Calculated properties

1. dimerized Si(100) (2×1) fully covered by OH/H pairs, one per dimer, with the OH groups in line along one side of the row, N atom (in C4H12NSi; bonded to 2 C and Si; accepting an H bond from O) of the adsorbed product of the step O-H* + SiH2(NEt2)2 → O-SiH2(NEt2)* + HNEt2, coverage 0.85 per nm²: PBEsol ΔSCF on r2SCAN+rVV10 geometries (remark: its lab check passed, but had no case like this; the surface is metastable, as it has a lower form; the product may have lower forms) BE(N 1s) relative to E_vac of the surface prior to adsorption (single-line experimental calibration) 403.57 eV
2. adsorbed NO on Me-amd-precovered (3.1 nm⁻²) Ru(0001), 1.59 nm² cell, Me-amd: N,N'-dimethylacetamidinate: rev-vdW-DF2 (remark: this method missed its lab check on clean surfaces; the layer rearranges into a higher form than its reference, and a lower one may exist) chemisorption or physisorption energy (negative if bound) -3.09 eV
3. an extra Rh atom in amorphous SiOₓ with x = 1.75, charge -1, Fermi level at mid-gap, mean over cells' lowest sites: r2SCAN+rVV10 on r2SCAN geometries (remark: not checked against measurements; the glass is a bond-switching model) insertion energy relative to bulk Rh 2.68 eV, solution energy relative to an isolated Rh atom -3.11 eV
4. rearranged form of amorphous HfO2 with F, then modified (added HF: 0.8 per nm²), recoil ejection of H from the surface, kick along the outward normal to the H atom, which has 1 H-O bond to the surface and lies 2.64 Å below the highest atom, 1.19 nm² cell at 0 K: RPBE on r2SCAN geometries (remark: not checked against measurements; a learned potential made the glass) rigid dissociation energy for loss of neutral H (no atoms relaxed) 5.11 eV
5. α-cristobalite SiO2(101) with a single-silanol density of 4.9 nm⁻², band of the O-H stretch of weakly hydrogen-bonded OH bonded to Si (one mode per cell) at the reacting site before the step O-SiMe3* + MgCp2 → O-Mg(C5H5)* + Si(C5H5)Me3 (earlier: SiMe3(NMe2) binds at O-H and loses NMe2 as HNMe2), 1.6 nm² cell: r2SCAN+rVV10 (remark: such values missed their lab check in r2SCAN+rVV10; rough for a hydrogen-bonded group) anharmonicity-corrected wavenumber (Morse model) 3565 cm⁻¹
6. Hf(NMe2)4 adsorbed on bare anatase TiO2(001), coverage 0.78 per nm², intact: RPBE-D3//r2SCAN+rVV10 (remark: not checked against measurements; the real surface's reconstruction is left out; the surface is metastable, as it has a lower form; at best metastable, as a reacted form is lower in r2SCAN+rVV10; a bond of the surface opens) E_slab+ads − E_slab − E_ads,free -4.02 eV
7. O_i in a-In-Ga-Zn-O (In:Ga:Zn = 4:1:1), mean over sites: HSE06 (relaxed in HSE06) (remark: a learned potential made the glass; not checked against measurements; it may sooner change its charge at most sites; a lower hop is often missed) lowest single-hop barrier (charge -2, the spare oxide ion moves on) 0.97 eV
8. MoCl4(ads) → MoCl3(ads) + Cl(ads) on Mo(321) at a CH3 precoverage of 7.2 nm⁻², 1.11 nm² cell: rev-vdW-DF2 (remark: the saddle has no imaginary mode on a rigid slab; the layer rearranges into a higher form than its reference, and a lower one may exist; the search may have missed a lower arrangement of the layer) breaking Mo-Cl bond distance at the TS 3.08 angstrom, transition-state net Bader charge of the adsorbate -1.60 e, zero-point vibrational energy correction to the forward reaction barrier -0.02 eV
9. BiSbTe3 in No. 10, strontium replacing bismuth (Sr_{Bi}), an ordered alloy, with the pure elements as reservoirs: r2SCAN+rVV10 with HSE06 band edges (remark: an unsure finite-size correction; not checked against measurements) energy of defect formation with the Fermi level at the gap centre -2.95 eV, lowest-formation-energy charge state at midgap -1 e
10. gaseous SbO2Br, name: bromodioxoantimony: binary-encounter-Bethe (BEB) theory on Hartree-Fock orbitals with an ωB97M-V threshold (remark: this method missed its lab check) peak electron-impact total ionization cross section (TICS) 9.54 Å²
11. stepped Ir(211) with an adsorbed layer of atomic F, 9.6 F atoms/nm²: BEEF-vdW on rescaled rev-vdW-DF2 geometries (remark: the same calculation in rev-vdW-DF2 missed its lab check on pure metals) layer adsorption energy per F atom, referenced to HF(g) minus ½ H2(g), exothermic negative 0.10 eV
12. amorphous-phase InGaZnO4, In atom (with a share of the trapped electrons; neighbours O at 2.16, 2.24, 2.25 and 2.54 Å; nearest metal In at 2.90 Å; 1.76 Å from the defect) at an O vacancy holding one H (charge -1; as H on metal; the missing O was bonded to 2 In and 1 Zn; nearest metals In at 1.8 Å, In at 1.9 Å, Zn at 2.2 Å, Ga at 2.8 Å and Ga at 3.0 Å): HSE06 on r2SCAN geometries (remark: such values missed their lab check, which had only other elements; a learned potential made the glass; the structure isn't a minimum in HSE06; it may ionize in a larger cell; metals trap two of the electrons, and in HSE06 such forms are almost never as stable as charge +1) QCC C_Q for In-115 214 MHz, η_Q 0.49